Calculated properties

PBE+D3(BJ) predicts that PI3 (#148) (remark: doubtful) has a polycrystalline Poisson's ratio ν (Hill average) of 0.099. PBEsol predicts that ScAlB2N4 (#156) has an average high-frequency dielectric constant of 6.454. PBEsol gives ThCd3 (P63/mmc) a bulk modulus B0 of 78 GPa. GFN1-xTB (tight binding) gives Al5GaP3As3 (#8) a bulk modulus B0 of 68 GPa.